Simulation summary

Calculations on a surface Al atom (bonded to 9 Al, and to Mo of the adsorbate; level with the adsorbate-free surface's top heavy atom) beside the adsorbed product of the step MoOCl4 → MoOCl3* + Cl* on bare Al(111) (coverage 0.91 per nm²) with r2SCAN+rVV10 (remark: the product may have lower forms) yield a smallest bonded Al–Al distance of 2.79 Å, a longest Al–Al bond length of 2.99 Å and an aluminum–molybdenum bond distance to the adsorbate of 2.60 Å.